HSE06 gives the Lu–vacancy complex (LuHf–VO) in monoclinic HfO₂ (P2₁/c, #14) (charge 0, spin 1/2, on the O site with 3 Hf at a mean 2.08 Å, about C1 symmetry, nucleus: O with 2 Hf at 2.02 to 2.04 Å and 1 Lu at 2.21 Å, 3.67 Å from the atom with the most spin) a PAW-sphere p spin population of the atom of 0.010 electrons.